HfCoAl (P-62m), (10-10) surface, 11.8 Å film by hybrid DFT (HSE06) (remark: doubtful: it includes the strain energy of another functional's geometry) → E_surf 2.34 J/m^2
Fr₂RbNbTe₄ (100) (I4̄2m, tetragonal), 18.4-Å-thick slab by BEEF-vdW (remark: doubtful: it includes the strain energy of another functional's geometry) → E_surf 0.13 J/m^2
Hf₅Co₄Pd (101) (P4/mmm, tetragonal), 9.2-Å-thick slab by DFT-PBEsol → E_surf 2.43 J/m^2
InGa2Sb3 (C2221), (110) surface, 12.0 Å film by hybrid DFT (HSE06) (remark: doubtful: it includes the strain energy of another functional's geometry) → E_surf 0.36 J/m^2
BaAg₂SiSe₂Te₂ (110) (Fmm2, orthorhombic), 14.5-Å-thick slab by PBEsol+SOC (remark: doubtful: it includes the strain energy of another functional's geometry) → E_surf 0.24 J/m^2
MnGa₂O₄ (010) (C2/m, monoclinic), 4.5-Å-thick slab by DFT (r2SCAN) (remark: not the ground state) → E_surf 1.46 J/m^2
MgCd2SSe2 (Imm2), (100) surface, 12.6 Å film by hybrid DFT (HSE06) → E_surf 0.39 J/m^2
Ca₃Mg₄ (110) (I4/mmm, tetragonal), 7.9-Å-thick slab by DFT-PBEsol → E_surf 0.61 J/m^2
Cd₂ZnSSe₂ (112̄0) (P3m1, trigonal), 6.2-Å-thick slab by DFT (r2SCAN) → E_surf 0.42 J/m^2
RhPt₂Pd₈ (001) (C2/m, monoclinic), 11.8-Å-thick slab by SOGGA (remark: doubtful: it includes the strain energy of another functional's geometry) → E_surf 2.37 J/m^2
Mg₅Y (101̄0) (R32, rhombohedral), 9.6-Å-thick slab by DFT (r2SCAN) (remark: doubtful: it includes the strain energy of another functional's geometry) → E_surf 0.86 J/m^2
Sc₃Au₂Ga₄ (001) (C2/m, monoclinic), 14.6-Å-thick slab by HSE12s (remark: doubtful: it includes the strain energy of another functional's geometry) → E_surf 1.15 J/m^2
Au₂Cu₃In (101̄0) (P6̄2m, hexagonal), 4.2-Å-thick slab by optPBE-vdW (remark: doubtful: it includes the strain energy of another functional's geometry) → E_surf 1.02 J/m^2
In₂Ga₃N₃As₂ (010) (Cm, monoclinic), 3.6-Å-thick slab by r2SCAN+D3(BJ)-ATM → E_surf 0.59 J/m^2
Zn₃Al (110) (P4/mmm, tetragonal), 9.8-Å-thick slab by DFT (r2SCAN) → E_surf 1.10 J/m^2
MgYNiCu (110) (F4̄3m, cubic), 6.9-Å-thick slab by HISS+SOC (remark: doubtful: it includes the strain energy of another functional's geometry) → E_surf 1.08 J/m^2
Zr₅NO₂ (100) (C2/c, monoclinic), 10.1-Å-thick slab by hybrid DFT (HSE06) (remark: doubtful: it includes the strain energy of another functional's geometry) → E_surf 2.32 J/m^2
Hf₂TlC MAX phase (101̄0), 11.5-Å-thick slab by DFT (r2SCAN) → E_surf 2.41 J/m^2
CsRbBr₂F₂ (100) (I4mm, tetragonal), 8.3-Å-thick slab by r2SCAN+D3(BJ) → E_surf 0.34 J/m^2
Sc₂InSe (112̄0) (P6₃/mmc, hexagonal), 5.4-Å-thick slab by PET-OMAD-S (machine-learned potential) → E_surf 0.99 J/m^2
Sr₂PbSnO₆ (010) (P2₁/c, monoclinic), 5.9-Å-thick slab by DFT-PBEsol → E_surf 0.95 J/m^2
Y₃Pt₂Ni (101) (P4/mmm, tetragonal), 13.0-Å-thick slab by DFT-PBEsol → E_surf 1.52 J/m^2
BaPdAg₂ (112̄0) (R3̄m, rhombohedral), 9.3-Å-thick slab by rev-vdW-DF2 (remark: doubtful: it includes the strain energy of another functional's geometry) → E_surf 0.85 J/m^2
BaTiO₃ (001) (C2/m, monoclinic), 18.1-Å-thick slab by DFT (r2SCAN) → E_surf 0.75 J/m^2
BaGdO₂ (112̄0) (R3̄m, rhombohedral), 5.3-Å-thick slab by DFT-PBEsol → E_surf 1.16 J/m^2
CeY3S6 (P21/m), (010) surface, 5.9 Å film by DFT-PBEsol → E_surf 0.91 J/m^2
Sc₃Au₂Cu (101) (P4/mmm, tetragonal), 12.6-Å-thick slab by DFT (r2SCAN) → E_surf 1.53 J/m^2
Mg3VRh4 (R-3m), (10-10) surface, 3.7 Å film by DFT (r2SCAN) → E_surf 1.98 J/m^2
HgZn₂S₂Se (112̄0) (P3m1, trigonal), 6.0-Å-thick slab by DFT (r2SCAN) → E_surf 0.39 J/m^2
RbWCl₆ (112̄0) (R3̄m, rhombohedral), 9.5-Å-thick slab by PET-MAD-S 1.6 (machine-learned potential) → E_surf 0.05 J/m^2
Pd5Ni (P4/mmm), (101) surface, 5.3 Å film by MACE-MPA-0 (machine-learned potential) → E_surf 1.65 J/m^2
Mg4Pt2Ga3 (C2/m), (110) surface, 8.1 Å film by WC (remark: doubtful: it includes the strain energy of another functional's geometry) → E_surf 1.25 J/m^2